DFT results

Formula	Symmetry	Functional	Result
TaNbAu2	Cmm2	r2SCAN meta-GGA	quadrupole coupling size (Nb) 21.4 MHz; highest NQR line (Nb) 3.57 MHz
GaTi2Zr	P4/mmm	r2SCAN meta-GGA	quadrupole coupling size (Ti) 14.5 MHz; highest NQR line (Ti) 3.09 MHz; field gradient Vzz (Ga) 1.74 ×10²¹ V/m²; field gradient's asymmetry (Ga) 0.00; quadrupole coupling size (Ga) 7.21 MHz; highest NQR line (Ga) 3.60 MHz
Zr5VSb2	I4/mcm	r2SCAN meta-GGA	quadrupole coupling size (Sb) 174 MHz; highest NQR line (Sb) 46.0 MHz
FrPaAs2	R-3m	r2SCAN+rVV10	quadrupole coupling size (As) 34.5 MHz; highest NQR line (As) 17.2 MHz
Th3P4-type Th3Sb4	-	r2SCAN+rVV10	quadrupole coupling size (Sb) 40.2 MHz; highest NQR line (Sb) 12.0 MHz
Ni2Zr3Hf	Fmm2	r2SCAN meta-GGA	quadrupole coupling size (Ni) 5.20 MHz; highest NQR line (Ni) 2.92 MHz
BiSn3Mg4Ba2	P-4m2	r2SCAN meta-GGA	quadrupole coupling size (Bi) 544 MHz; highest NQR line (Bi) 90.7 MHz
KDyS2	R-3m	r2SCAN+rVV10	quadrupole coupling size (S) 0.081 MHz; highest NQR line (S) 0.041 MHz
KNaAgP	P21/m	r2SCAN+rVV10	quadrupole coupling size (Na) 1.47 MHz; highest NQR line (Na) 0.848 MHz; field gradient Vzz (Ag) -22.6 ×10²¹ V/m²; field gradient's asymmetry (Ag) 0.33; field gradient Vzz (P) -2.45 ×10²¹ V/m²; field gradient's asymmetry (P) 0.50
Ni2GdCaP2	P6_3/mmc	r2SCAN meta-GGA	quadrupole coupling size (Gd) 167 MHz; highest NQR line (Gd) 83.4 MHz; field gradient Vzz (Ni) 4.77 ×10²¹ V/m²; field gradient's asymmetry (Ni) 0.00; quadrupole coupling size (Ni) 18.7 MHz; highest NQR line (Ni) 9.34 MHz
BiCdS2Br	C2/m	r2SCAN meta-GGA	quadrupole coupling size (Br) 108 MHz; highest NQR line (Br) 53.9 MHz
GaInSr2N	P2_1/m	r2SCAN+rVV10	quadrupole coupling size (Ga) 61.5 MHz; highest NQR line (Ga) 32.2 MHz; field gradient Vzz (N) 1.66 ×10²¹ V/m²; field gradient's asymmetry (N) 0.57; quadrupole coupling size (N) 0.821 MHz; highest NQR line (N) 0.733 MHz
C4H6ClLiN2	Pca2_1	r2SCAN+rVV10	quadrupole coupling size (Cl) 4.36 MHz; highest NQR line (Cl) 2.47 MHz
Ni2LaBaAs2	P-3m1	r2SCAN meta-GGA	quadrupole coupling size (La) 20.2 MHz; highest NQR line (La) 4.33 MHz; field gradient Vzz (Ni) 3.54 ×10²¹ V/m²; field gradient's asymmetry (Ni) 0.00; quadrupole coupling size (Ni) 13.9 MHz; highest NQR line (Ni) 6.93 MHz
Sc3Pd2CuAl3	P-62m	r2SCAN meta-GGA	quadrupole coupling size (Pd) 246 MHz; highest NQR line (Pd) 73.8 MHz; field gradient Vzz (Cu) 3.93 ×10²¹ V/m²; field gradient's asymmetry (Cu) 0.00; quadrupole coupling size (Cu) 20.9 MHz; highest NQR line (Cu) 10.4 MHz
Fr2TeBr4Cl2	I4/mmm	r2SCAN+rVV10	quadrupole coupling size (Br) 274 MHz; highest NQR line (Br) 137 MHz; field gradient Vzz (Cl) 16.4 ×10²¹ V/m²; field gradient's asymmetry (Cl) 0.00; quadrupole coupling size (Cl) 32.4 MHz; highest NQR line (Cl) 16.2 MHz
VCaBr4	C2/m	r2SCAN+U+rVV10	quadrupole coupling size (V) 1.02 MHz; highest NQR line (V) 0.207 MHz
VTaCsS5	P-1	r2SCAN+rVV10	quadrupole coupling size (Ta) 833 MHz; highest NQR line (Ta) 175 MHz; field gradient Vzz (V) -4.12 ×10²¹ V/m²; field gradient's asymmetry (V) 0.24; quadrupole coupling size (V) 5.18 MHz; highest NQR line (V) 1.10 MHz
InHg2RbF8	P-1	r2SCAN meta-GGA	quadrupole coupling size (In) 229 MHz; highest NQR line (In) 37.2 MHz
CsLaI4	Cmc21	r2SCAN+rVV10	quadrupole coupling size (La) 33.0 MHz; highest NQR line (La) 7.00 MHz
Y2SnGe2	P4/mbm	r2SCAN meta-GGA	quadrupole coupling size (Ge) 51.5 MHz; highest NQR line (Ge) 8.58 MHz
LaNb2Os2	I4/mmm	r2SCAN meta-GGA	quadrupole coupling size (Nb) 81.2 MHz; highest NQR line (Nb) 13.5 MHz
AgK2RbF6	P2_1/c	r2SCAN meta-GGA	quadrupole coupling size (K) 2.42 MHz; highest NQR line (K) 1.36 MHz; field gradient Vzz (Ag) 1.02 ×10²¹ V/m²; field gradient's asymmetry (Ag) 0.29
ScInF4	C2/c	r2SCAN meta-GGA	quadrupole coupling size (In) 131 MHz; highest NQR line (In) 21.9 MHz